Task: estimate the r²SCAN+rVV10 result for Al₃B₅N₅P₃ (P3m1, #156).
Answer: unit-cell parameter a 2.744 Å, unit-cell parameter c 25.83 Å, ρ 2.937 g/cm3 and average nearest-neighbor distance 1.840 Å

Task: estimate the DFT-HSE06 result for Li₂AgAsSeS₃ (Cm, #8) (+2.4% biaxial strain in the (100) plane).
Answer: unit-cell parameter a 8.117 Å, length of lattice vector b 8.276 Å, unit-cell parameter c 6.796 Å, ρ 3.445 g/cm3, average nearest-neighbor distance 2.313 Å and shortest Ag nearest-neighbour distance 2.585 Å

Task: estimate the DFT-r2SCAN result for Ni₈As₂P (C2/m, #12) (+0.8% biaxial strain in the (001) plane).
Answer: unit-cell parameter a 12.87 Å, length of lattice vector b 3.784 Å, unit-cell parameter c 5.656 Å, ρ 8.586 g/cm3, average nearest-neighbor distance 2.273 Å and shortest P nearest-neighbour distance 2.231 Å

Q: What does DFT-r2SCAN give for SiC (P3m1, #156)?
A: The unit-cell parameter a is 2.793 Å, the unit-cell parameter c is 9.189 Å, the ρ is 3.218 g/cm3 and the average nearest-neighbor distance is 1.790 Å.
Measurements on SiC (phase not stated) find a density of 3.2 g/cm³ (fiber).

Task: estimate the PBE+U result for Ca₂GdIr₂Ga₇ (R-3m, #166).
Answer: unit-cell parameter a 5.547 Å and unit-cell parameter c 26.25 Å

Q: What does DFT-r2SCAN give for CaRh3Ge2 (P6/mmm) (-2% uniaxial strain along [0001])?
A: The unit-cell parameter a is 5.677 Å, the unit-cell parameter c is 3.642 Å, the ρ is 8.071 g/cm3, the average nearest-neighbor distance is 2.588 Å, the shortest Ca nearest-neighbour distance is 3.278 Å and the distance from Ca to its farthest first-shell neighbor is 3.642 Å.

Q: What does r²SCAN+rVV10 give for Hf₂TaS₂Se₄ (P3m1, #156) (-1.6% uniaxial strain along [0001])?
A: The unit-cell parameter a is 3.628 Å, the unit-cell parameter c is 18.05 Å, the ρ is 7.410 g/cm3, the average nearest-neighbor distance is 2.585 Å, the shortest S nearest-neighbour distance is 2.509 Å and the distance from S to its farthest first-shell neighbor is 2.524 Å.

Task: estimate the DFT-PBEsol result for La₂FeScSe₆ (Fm-3m, #225) (at 1 GPa).
Answer: unit-cell parameter a 9.659 Å, ρ 6.284 g/cm3, average nearest-neighbor distance 2.550 Å, shortest Fe nearest-neighbour distance 2.306 Å, distance from Fe to its farthest first-shell neighbor 2.306 Å and relative volume variation -1.178 %

Task: estimate the DFT-r2SCAN result for ZnGaAlS4 (I-4).
Answer: unit-cell parameter a 5.303 Å, unit-cell parameter c 10.38 Å, ρ 3.302 g/cm3, average nearest-neighbor distance 2.276 Å, shortest Zn nearest-neighbour distance 2.342 Å and distance from Zn to its farthest first-shell neighbor 2.342 Å

Task: estimate the DFT-r2SCAN result for rutile RuO₂.
Answer: unit-cell parameter a 4.483 Å, unit-cell parameter c 3.112 Å, ρ 7.064 g/cm3 and average nearest-neighbor distance 1.936 Å
As measured, RuO2 (P42/mnm) has a = 4.51, c = 3.11 Å (tetragonal) and a density of 6970 kg/m³ (tetragonal, 298 K).

Task: estimate the DFT-r2SCAN result for La₃C₂ (R-3m, #166) (at 5 GPa).
Answer: unit-cell parameter a 3.716 Å, unit-cell parameter c 29.25 Å, ρ 6.277 g/cm3, average nearest-neighbor distance 2.541 Å and mean radius of the first coordination shell around the lanthanum site 2.625 Å

Q: What does DFT-r2SCAN give for Ca₄Bi₄O₈IBr₃ (Cm, #8) (-1.5% biaxial strain in the (010) plane)?
A: The unit-cell parameter a is 11.21 Å, the length of lattice vector b is 11.30 Å, the unit-cell parameter c is 6.878 Å, the ρ is 6.201 g/cm3, the average nearest-neighbor distance is 2.477 Å and the shortest Ca nearest-neighbour distance is 2.313 Å.